Task: estimate the DFT-PBEsol result for the band of the twist of BH2 bonded to Ge and Si (mixed with the wag of H bonded to B and Si; one mode per cell) at the reacting site after the step B2H6(g) → BH3* + BH3(g) (at the two atoms of one dimer (bare Si and bare Ge)) on Si(001)-2×1 with all other surface sites capped by H (simulation cell of 2.4 nm²) (remark: the product may have lower forms).
Answer: harmonic normal-mode frequency 898 cm-1

Task: estimate the rev-vdW-DF2 result for the band of the antisymmetric Ga-C stretch of CH3 bonded to Ga (one mode per cell) at the reacting site after the step O-H* + GaMe3 → O-GaMe2* + CH4 on low-cristobalite SiO2(101) (single-silanol coverage: 4.9 nm⁻²) (simulation cell of 1.6 nm²) (remark: such values missed their lab check in r2SCAN+rVV10; the product may have lower forms).
Answer: harmonic normal-mode frequency 599 cm-1